| Crystal | Symmetry | System | Method | Average nearest-neighbor outward relaxation at the defect site [Å] | Largest displacement magnitude among host-lattice atoms [Å] |
|---|---|---|---|---|---|
| AlPt5Hf | P4/mmm, #123 | neutral Pt on the Hf site (PtHf), cell size N_atoms = 28 | r2SCAN meta-GGA | -0.018 | 0.051 |
| Sn4GeSi9 | Cm, #8 | neutral Sn vacancy (VSn) (site 1 of 4), cell size N_atoms = 42 | r2SCAN meta-GGA | -0.521 | 0.554 |